Calculated properties

At the r2SCAN+D3(BJ) level, a neutral native O interstitial in portlandite (CaH$_{2}$O$_{2}$) (45-atom supercell) shows a largest shift of a host atom of 1.054 Å. At the r2SCAN level, a neutral native Ba interstitial in monoclinic Ba$_{2}$Pd$_{9}$Sr (space group C2/m, No. 12) (36-atom supercell) shows a largest shift of a host atom of 1.417 Å. According to PBEsol, a neutral H interstitial in Li5IrO4 (space group C2/m) (30-atom cell) has a largest shift of a host atom of 0.193 Å. At the r2SCAN level, a neutral B interstitial defect in hexagonal Al$_{9}$BaFe$_{2}$ (space group P6/mmm, No. 191) (24-atom supercell) shows a largest shift of a host atom of 0.452 Å. According to r2SCAN, a neutral native Al interstitial in monoclinic ordered In$_{0.75}$Al$_{0.25}$As$_{0.25}$Sb$_{0.75}$ (space group C2, No. 5) (48-atom supercell) (remark: doubtful: the result may have an error that comes from the set-up or the analysis) has a largest shift of a host atom of 2.749 Å. According to r2SCAN, a neutral Cs interstitial in CsKSeF6 (space group P312) (27-atom cell) (remark: doubtful) has a largest shift of a host atom of 0.677 Å. According to r2SCAN, a neutral B interstitial in Pt2Cu3 (space group C2/m) (30-atom cell) has a largest shift of a host atom of 0.233 Å. According to r2SCAN, a neutral H interstitial in Ba8ZnGa2 (space group P-1) (33-atom cell) has a largest shift of a host atom of 0.298 Å.